DFT (PBE) run on Ga₂MnSe₄ in I4̄2m, -1.6% isotropic strain within the (001) plane finished: strain perpendicular to the (001) plane = 1.529 %